Simulation summary

Formula & System & Functional & Remark & Result \\
\hline
tetragonal SrTiO$_3$(001) in a reconstructed, hydroxylated SrO-terminated form with OH shared between two Sr and lattice OH, after adsorption of 3.3 HCl nm⁻² & surface area of 1.21 nm² per cell & r²SCAN+rVV10 & a rebuilt layer, which a real surface needn't reach; from a provisional projection & average Sr-O back-bond ICOHP before surface modification (bonds that stay intact, surface Sr that receives 1 added Cl) -0.72 eV; mean ICOHP of the intact Sr–O back bonds after modification, for surface Sr bonded to 1 added Cl -0.73 eV \\
amorphous indium-gallium oxide (1:2 In:Ga) & In atom (bonded to 6 O; to 7 O without the defect; 2.28 Å from the defect) at an O vacancy (charge +2; the missing O was bonded to 3 In and 1 Ga; nearest metals Ga at 2.3 Å, In at 2.3 Å, In at 2.4 Å, In at 2.7 Å and Ga at 2.9 Å) & r²SCAN & such values missed their lab check, which had only other elements; a learned potential made the glass & ¹¹⁵In NMR quadrupolar coupling parameter C_Q 112 MHz; η (EFG) 0.59 \\
bare Ir(111) & Ge atom (bonded to 4 Cl, and to Ir of the surface) of intact adsorbed GeCl4, coverage 0.98 per nm² & PBEsol ΔSCF on r²SCAN+rVV10 geometries & its lab check passed, but had no case like this; partly dissociated, with a bond stretched by over 18%; a 3p hole stands in for the 3d one; at best metastable, as a reacted form is lower & Ge 3d5/2 binding energy (referenced to the Fermi level, calibrated to one measured line) 30.16 eV \\
the aqueous cleavage of the Ga-O bond of GaF2(H2O)-OGa(OH)2(H2O) (a cluster model of Ga2O3) by HF & 3 further explicit waters, etchant at 1 mol/L, a path on which the metal first binds the new group & ωB97M-V/C-PCM//B3LYP-D4 & this method missed its lab check; the change with temperature is unreliable; the metal has fewer neighbors than in many solids, so may react far more easily than its film; the metal may hold too few waters; ωB97M-V's barriers on metals are below measured ones; forms with a further bridge, which can be much lower, were left out & log10 of the Eyring rate constant per bond (s⁻¹) at 80 °C and 1 M etchant 6.5 \\
reaction RhF6* → RhF5* + F* on Si-terminated MnP-type RhSi(011) (axes b < a < c) precovered with 10.1 F per nm² & in-plane cell area 1.58 nm² & harmonic transition-state theory on RPBE//rev-vdW-DF2 & the surface itself rearranges; it may split as it lands; the layer has a lower arrangement that the search missed; the saddle has no imaginary mode on a rigid slab; a structure isn't fully relaxed; the layer rearranges into a higher form than its reference, and a lower one may exist; may include a further rebuilding of the surface; may be too fast, as any rise to the separated fragments isn't counted & log₁₀ of the forward rate constant k$_f$ (s⁻¹) at 200 °C 10.1; log₁₀ of the forward rate constant k$_f$ (s⁻¹) at 300 °C 10.7; log₁₀ of the forward rate constant k$_f$ (s⁻¹) at 400 °C 11.1 \\
reaction Ru(CH2CHCHCH2)(PhEt)* → Ru(CH2CHCHCH)(PhEt)* + H* on Ru(10-15) precovered with 1.2 PhEt per nm² & 1.69 nm² cell, PhEt: ethylbenzene & harmonic transition-state theory on RPBE//rev-vdW-DF2 & an adsorbate's ring lies on the surface, and has nearly left its metal; may be too fast, as any rise to the separated fragments isn't counted & log₁₀ of the forward rate constant k$_f$ (s⁻¹) at 200 °C 9.8; log₁₀ of the forward rate constant k$_f$ (s⁻¹) at 300 °C 10.3; log₁₀ of the forward rate constant k$_f$ (s⁻¹) at 400 °C 10.7 \\
Si at a Ni site of the metastable coincidence interface joining the (110) face of NiAl to the N-terminated (000-1) face of wurtzite AlN & substituting on the most open Ni site, one solute atom per 0.93 nm², matched at 8:11 surface cells, rotated by 12.4°, AlN strained by 3.7% and -2.7% & r²SCAN & not checked against measurements; an idealized interface, with no sites tried inside the AlN; the clean interface may be only metastable & ΔE$_{seg}$ from a substitutional site in bulk NiAl (negative = attractive) -2.69 eV \\
gas-phase reaction Hf(MeCp)2(CH3)2 + Si(OH)(NH2)3 → Hf(OSi(NH2)3)(MeCp)(CH3)2 + MeCpH & second reactant: a molecular model of a silanol on nitride; surface modeled: silicon nitride; MeCpH: 1-methylcyclopentadiene & PW6B95-D3(BJ)//ωB97X-D3(BJ) & not checked against measurements; the new group bends back onto the metal, which a surface may not allow & ΔH of reaction at 298 K -4.2 kJ mol⁻¹ \\
Al(CH3)3 adsorbed on Mo(110) precovered with 2.3 (Cp) per nm² & 1.75 nm² cell & rev-vdW-DF2 & an adsorbed state may be short-lived; it may split as it lands & minimum bond length from adsorbed-species aluminum to surface molybdenum 2.78 Å; minimum bond length from adsorbed-species carbon to surface molybdenum 2.42 Å; minimum bond length from adsorbed-species hydrogen to surface molybdenum 2.15 Å; max. Al-C bond length (adsorbate) 2.10 Å \\
hydroxylated β-Ga$_2$O$_3$(010) surface with 5.8 terminal and 5.8 bridging OH groups per nm² & adsorbed product of the step O-Sn(NMe2)3* + H2O → O-Sn(NMe2)2(OH)* + HNMe2 (earlier: Sn(NMe2)4 binds at O-H and loses NMe2 as HNMe2), adsorption density 0.73 nm⁻² & r²SCAN on r²SCAN+rVV10 geometries & the product may have lower forms & change in vacuum level on adsorption (after minus before) -0.45 eV \\
one Zn atom on an otherwise adsorbate-free monoclinic HfO$_2$(-111) slab & - & transition-state theory on r²SCAN+rVV10 & this method missed its lab check on barriers; a lower route may have been missed & site-to-site jump frequency per path along the easiest direction at 25 °C 1.2e+08 s⁻¹; site-to-site jump frequency per path along the easiest direction at 100 °C 1.5e+09 s⁻¹; site-to-site jump frequency per path along the easiest direction at 250 °C 2.4e+10 s⁻¹; site-to-site jump frequency per path along the easiest direction at 400 °C 1.2e+11 s⁻¹ \\
H-terminated 4H-SiC(11-20) & neutral S atom on C's site, in-plane supercell area of 1.07 nm² & HSE06-D3(BJ)//r²SCAN+rVV10 & includes a rearrangement of the surface; its k-points omit Γ, so the gap may be too wide & calculated gap of the thin slab with its surface states (with S in the fourth atomic layer) 1.38 eV; highest occupied level of the slab (with S in the fourth atomic layer, relative to vacuum) -3.22 eV; lowest unoccupied level of the slab (with S in the fourth atomic layer, relative to vacuum) -1.84 eV; calculated gap of the thin slab with its surface states (with S in the fifth atomic layer) 1.38 eV; highest occupied level of the slab (with S in the fifth atomic layer, relative to vacuum) -3.22 eV; lowest unoccupied level of the slab (with S in the fifth atomic layer, relative to vacuum) -1.84 eV \\
the reaction Hf(CH3)2Cp2* + H* → Hf(CH3)Cp2* + CH4* on Hf/N-terminated HfN(100) & - & rev-vdW-DF2 & this method puts whole depositions too far uphill; an adsorbed state has a lower form, perhaps behind a barrier & reaction energy relative to isolated adsorbed species, without coadsorbate interactions -0.61 eV \\
acid dissociation [Ce(C$_6$H$_5$O$_7$)(H$_2$O)$_6$] ⇌ [Ce(C$_6$H$_5$O$_7$)(OH)(H$_2$O)$_4$]⁻ + H$_2$O + H⁺ in aqueous solution & ligand, in any protonation state: citrate & ωB97M-V/SMD//B3LYP-D4 with no outer waters and a literature proton hydration energy & this method missed its lab check; the method's mean absolute error on like measurements is 4.1 log units & pK_a at 25 °C 10.7; standard Gibbs free energy of reaction at 25 °C 60.9 kJ mol⁻¹ \\
bare Rh(111) & surface Rh atom (bonded to 9 Rh, and to C of the adsorbate; 0.1 Å above the adsorbate-free surface's top heavy atom) beside intact adsorbed CoCp2, coverage 1.01 per nm² & PBEsol ΔSCF on r²SCAN+rVV10 geometries & its lab check passed, but had no case like this; partly dissociated, with a bond stretched by over 18%; includes a rearrangement of the slab & Rh 3d5/2 binding energy (referenced to the Fermi level, calibrated to one measured line) 307.00 eV; ΔBE(Rh 3d5/2) vs. the substrate peak -0.22 eV \\
a shorted capacitor of tetragonal (P42/nmc) HfO2 (100) between Ru(0001) electrodes & 8 cation planes thick, clamped to the polar phase's lattice, pseudocubic indices, fourfold axis in the plane along the polar phase's long axis, hcp Ru strained to fit the film, abrupt single-domain model, at the wider of its two interfaces & r²SCAN+rVV10 & not checked against measurements; the electrode is strained by up to 6.4%; the film's middle turned polar; the film reconstructed here & interlayer spacing between the last cation layer of the film and the first electrode layer 2.91 Å; buckling of the interfacial electrode plane 0.82 Å; Q$_{Bader}$/A of the electrode's nearer half 1.65 e/nm²; average net Bader charge of the outermost O in the film -1.18 e; max. height of film O above the film's terminating cation layer 1.48 Å \\